{"formula": "FrPbBiCl6", "sg": "#149", "xc": "r2SCAN shifted to the HSE06 gap + spin-orbit coupling", "optical absorption edge at 1 μm⁻¹ (direct transitions only) [eV]": 3.66, "calculated onset energy in excess of the band gap Eg [eV]": 0.11, "optical absorption edge at 10 μm⁻¹ (direct transitions only) [eV]": 3.83, "direct optical absorption coefficient α at λ = 589 nm [per μm]": 0.00, "η_max of an ideal 0.5 μm thick solar cell (direct transitions only) [%]": 0.7}
{"formula": "RaMgCr2O8", "sg": "#164", "xc": "r2SCAN shifted to the HSE06 gap", "optical absorption edge at 1 μm⁻¹ (direct transitions only) [eV]": 4.16, "calculated onset energy in excess of the band gap Eg [eV]": 0.15, "optical absorption edge at 10 μm⁻¹ (direct transitions only) [eV]": 4.29, "direct optical absorption coefficient α at λ = 589 nm [per μm]": 0.00, "η_max of an ideal 0.5 μm thick solar cell (direct transitions only) [%]": 0.0}
{"formula": "Na2VBr4", "sg": "Cmmm", "xc": "r2SCAN+U+rVV10 shifted to the HSE06 gap", "optical absorption edge at 1 μm⁻¹ (direct transitions only) [eV]": 4.30, "calculated onset energy in excess of the band gap Eg [eV]": 0.38, "optical absorption edge at 10 μm⁻¹ (direct transitions only) [eV]": 6.04, "direct optical absorption coefficient α at λ = 589 nm [per μm]": 0.00, "η_max of an ideal 0.5 μm thick solar cell (direct transitions only) [%]": 0.0}
{"formula": "Na2LiLaBr6", "sg": "#146", "xc": "r2SCAN+rVV10 shifted to the HSE06 gap", "optical absorption edge at 1 μm⁻¹ (direct transitions only) [eV]": 5.76, "calculated onset energy in excess of the band gap Eg [eV]": 0.19, "optical absorption edge at 10 μm⁻¹ (direct transitions only) [eV]": 5.86, "direct optical absorption coefficient α at λ = 589 nm [per μm]": 0.00, "η_max of an ideal 0.5 μm thick solar cell (direct transitions only) [%]": 0.0}
{"formula": "MnMoTeO6", "sg": "P21212", "xc": "r2SCAN+U+rVV10 shifted to the HSE06 gap", "optical absorption edge at 1 μm⁻¹ (direct transitions only) [eV]": 3.36, "calculated onset energy in excess of the band gap Eg [eV]": 0.11, "optical absorption edge at 10 μm⁻¹ (direct transitions only) [eV]": 4.38, "direct optical absorption coefficient α at λ = 589 nm [per μm]": 0.00, "η_max of an ideal 0.5 μm thick solar cell (direct transitions only) [%]": 1.9}
{"formula": "Li2SiO3", "sg": "#36", "xc": "r2SCAN shifted to the HSE06 gap", "optical absorption edge at 1 μm⁻¹ (direct transitions only) [eV]": 7.82, "calculated onset energy in excess of the band gap Eg [eV]": 0.64, "optical absorption edge at 10 μm⁻¹ (direct transitions only) [eV]": 8.52, "direct optical absorption coefficient α at λ = 589 nm [per μm]": 0.00, "η_max of an ideal 0.5 μm thick solar cell (direct transitions only) [%]": 0.0}
{"formula": "Cs2PbGeO4", "sg": "#59", "xc": "r2SCAN shifted to the HSE06 gap", "optical absorption edge at 1 μm⁻¹ (direct transitions only) [eV]": 4.42, "calculated onset energy in excess of the band gap Eg [eV]": 0.28, "optical absorption edge at 10 μm⁻¹ (direct transitions only) [eV]": 4.58, "direct optical absorption coefficient α at λ = 589 nm [per μm]": 0.00, "η_max of an ideal 0.5 μm thick solar cell (direct transitions only) [%]": 0.0}
{"formula": "SnGe2O6", "sg": "#15", "xc": "r2SCAN shifted to the HSE06 gap", "optical absorption edge at 1 μm⁻¹ (direct transitions only) [eV]": 4.57, "calculated onset energy in excess of the band gap Eg [eV]": 0.35, "optical absorption edge at 10 μm⁻¹ (direct transitions only) [eV]": 5.47, "direct optical absorption coefficient α at λ = 589 nm [per μm]": 0.00, "η_max of an ideal 0.5 μm thick solar cell (direct transitions only) [%]": 0.0}
{"formula": "CsCuCrF6", "sg": "#74", "xc": "r2SCAN+U shifted to the HSE06 gap", "optical absorption edge at 1 μm⁻¹ (direct transitions only) [eV]": 4.75, "calculated onset energy in excess of the band gap Eg [eV]": 0.69, "optical absorption edge at 10 μm⁻¹ (direct transitions only) [eV]": 5.61, "direct optical absorption coefficient α at λ = 589 nm [per μm]": 0.00, "η_max of an ideal 0.5 μm thick solar cell (direct transitions only) [%]": 0.0}
{"formula": "RaPaO2N", "sg": "#123", "xc": "r2SCAN shifted to the HSE06 gap", "optical absorption edge at 1 μm⁻¹ (direct transitions only) [eV]": 3.99, "calculated onset energy in excess of the band gap Eg [eV]": 0.66, "optical absorption edge at 10 μm⁻¹ (direct transitions only) [eV]": 4.57, "direct optical absorption coefficient α at λ = 589 nm [per μm]": 0.00, "η_max of an ideal 0.5 μm thick solar cell (direct transitions only) [%]": 0.1}
{"formula": "Mg2ZnTe3", "sg": "#9", "xc": "r2SCAN+rVV10 shifted to the HSE06 gap", "optical absorption edge at 1 μm⁻¹ (direct transitions only) [eV]": 2.97, "calculated onset energy in excess of the band gap Eg [eV]": 0.04, "optical absorption edge at 10 μm⁻¹ (direct transitions only) [eV]": 3.68, "direct optical absorption coefficient α at λ = 589 nm [per μm]": 0.00, "η_max of an ideal 0.5 μm thick solar cell (direct transitions only) [%]": 4.8}
{"formula": "LiAgCl2", "sg": "#122", "xc": "r2SCAN shifted to the HSE06 gap", "optical absorption edge at 1 μm⁻¹ (direct transitions only) [eV]": 4.27, "calculated onset energy in excess of the band gap Eg [eV]": 0.16, "optical absorption edge at 10 μm⁻¹ (direct transitions only) [eV]": 5.93, "direct optical absorption coefficient α at λ = 589 nm [per μm]": 0.00, "η_max of an ideal 0.5 μm thick solar cell (direct transitions only) [%]": 0.0}